Computed values

* a-TiSi2O6, one NH3 molecule, energetically preferred site in one glass model, centered 2.28 Å from the nearest atom of the unperturbed network, closest approach N–Si at 1.95 Å, guest at rest: r²SCAN+rVV10 (remark: a learned potential made the glass) 7th highest harmonic vibrational wavenumber of the guest in the rigid glass 830 1/cm, 8th highest harmonic vibrational wavenumber of the guest in the rigid glass 820 1/cm, 9th highest harmonic vibrational wavenumber of the guest in the rigid glass 430 1/cm, 10th highest harmonic vibrational wavenumber of the guest in the rigid glass 330 1/cm, 11th highest harmonic vibrational wavenumber of the guest in the rigid glass 250 1/cm, 12th highest harmonic vibrational wavenumber of the guest in the rigid glass 220 1/cm
* amorphous SnO2, one Kr atom, at one cell's bottleneck, in a ring of 5 Sn and 5 O atoms, centred 1.64 Å from the nearest atom of the undisturbed glass, closest contact Kr to O 2.59 Å, at the transition state: r²SCAN+rVV10 (remark: a learned potential made the glass; bonds of the glass change) maximum guest harmonic frequency in the frozen-host approximation 220 1/cm, harmonic vibrational frequency of the guest's 2nd highest mode with the glass atoms frozen 200 1/cm